gas-phase reaction Ga(NMe2)(OH)2 → Ga(NMe2)(OH) + OH; r²SCAN-D4//PBE0-D3(BJ) (remark: not checked against measurements); bond strength as the dissociation enthalpy at T = 298 K 410.8 kJ/mol